Within CCSD(T)//ωB97X-D3(BJ), the gas-phase dissociative ionization e⁻ + Hmmp → CH3OCH2C(CH3)OH + CH3⁺ + 2 e⁻ (parent molecule: 1-methoxy-2-methyl-2-propanol) is found to have an Eth (thermochemical, 0 K) of 13.47 eV.
the surface reaction IrCl(ads) → Ir(ads) + Cl(ads) on Ir(111) was studied in rev-vdW-DF2 (remark: this method puts whole depositions too far uphill), where its energy change of the surface reaction, each species adsorbed on its own equals 0.87 eV.
Within DFT-LDA, ZnO (wurtzite), Li content 16.7% and Al content 16.7% of cation sites (stress-free, one quasi-random Zn32Li8Al8O48 cell, single domain) (remark: not checked against measurements) is found to have a C11 of 190 GPa, a C12 of 105 GPa, a C13 of 93 GPa, a C33 of 189 GPa and a C44 of 40 GPa.
Within r²SCAN with half a core hole, an O atom (neighbours Ga at 1.86 Å (which has 4 O), Zn at 1.97 Å (4 O), In at 2.06 Å (5 O)) in amorphous indium gallium zinc oxide with an atomic ratio of In:Ga:Zn = 1:1:4 (defect-free, quenched sample 1, 1 eV broadening, energy scale calibrated to ZnO's measured peak) (remark: not checked against measurements; a learned potential made the glass) is found to have a X-ray absorption cross-section σ at O K-edge peak 1 of 3 of 1.14 Mb, an O K-edge absorption cross section at the 2nd of 3 peaks of 1.20 Mb and an O K-edge NEXAFS cross section at the 3rd of 3 maxima of 0.53 Mb.
m-phase Hf0.5Zr0.5O2 (P21/c) containing lanthanum at 6.25% and phosphorus at 6.25% of all cations (stress-free, one quasi-random Hf14Zr14La2P2O64 cell) was studied in r²SCAN+rVV10, where its mean Bader charge on La atoms equals 2.15 e, its mean Bader charge on Hf atoms equals 2.72 e, its mean Bader charge on Zr atoms equals 2.68 e, its mean Bader charge on P atoms equals 3.87 e and its mean Bader charge on O atoms equals -1.37 e.
Carbon substituting for oxygen neighboring an interstitial copper atom (C(O)–Cu(i)) in low quartz (silicon(IV) oxide) (charge 0, spin 1/2, about C1 symmetry, nucleus: O with 2 Si at 1.61 to 1.63 Å, 3.71 Å from the atom with the most spin) was studied in DD-PBE0 on HSE06 geometries, where its isotropic ¹⁷O HFCC equals -4.25 MHz, its anisotropic part b of the ¹⁷O hyperfine interaction (A∥ = a_iso + 2b) equals -0.77 MHz, its ¹⁷O nuclear quadrupole coupling e²Qq/h equals -5.74 MHz and its Voronoi spin population of the atom equals 0.005 electrons.
SiH4 adsorbed on the Mo-precovered (19.4 nm⁻²), Si-terminated (112) surface of tetragonal MoSi2 (1.24 nm² cell) was studied in optB88-vdW//rev-vdW-DF2 (remark: the same calculation in rev-vdW-DF2 missed its lab check on clean surfaces; the surface itself rearranges; it may split as it lands), where its adsorption energy ΔE_ads (exothermic negative) equals -2.35 eV.
Within a collision-limit estimate on CCSD(T)//PBE0-D3(BJ), the gas-phase reaction InMe2(SiH3) → InMe(SiH3) + Me (remark: not checked against measurements) is found to have an upper bound on log10(k∞/s⁻¹) at 200 °C of -11.4, an upper bound on log10(k∞/s⁻¹) at 300 °C of -6.4 and an upper bound on log10(k∞/s⁻¹) at 400 °C of -2.8.
Within DD-PBE0 on HSE06 geometries, aluminum substituting for zirconium (Al(Zr)) in monoclinic zirconium(IV) oxide (charge +1, spin 1, about C1 symmetry, nucleus: Al with 6 O at 1.85 to 2.10 Å, part of the defect, 2.1 Å from the atom with the most spin) (remark: a lower, rearranged state exists; the isotropic part lacks core polarization) is found to have a ²⁷Al isotropic hyperfine coupling constant of -7.45 MHz and a ²⁷Al anisotropic hyperfine constant b (A∥ = a + 2b) of 0.42 MHz.
the aqueous cleavage of the Ge-Te bond of GeH2(OH)-TeGeH3 (a cluster model of GeTe) by OH⁻ (3 further explicit waters, etchant at 1 mol/L, an alternative to the lowest path found, associative path) was studied in LC-ωPBE-D3(BJ)/SMD//B3LYP-D4 (remark: this method missed its lab check), where its Gibbs free energy barrier at 25 °C (largest rise from the reactants or any preceding minimum) equals 57.6 kJ mol⁻¹.
one additional H atom incorporated in an amorphous WN matrix (mean over cells, without zero-point energy) was studied in RPBE on rescaled r²SCAN geometries (remark: not checked against measurements; a learned potential made the glass), where its solution energy Es per dissolved atom at the energetically preferred site, from H2 gas equals -0.10 eV.
Cl2/Ge(100)-(2×1)-Cl (one Cl bonded to each dimer atom) (coverage 0.78 per nm², reacted: split into 2 × Cl (on Ge), 1 Cl-Cl bond opened) was studied in ωB97M-V//r²SCAN+rVV10 (remark: not checked against measurements; other products may be lower), where its energy change on reactive adsorption of the gas-phase molecule (negative if exothermic) equals -1.79 eV.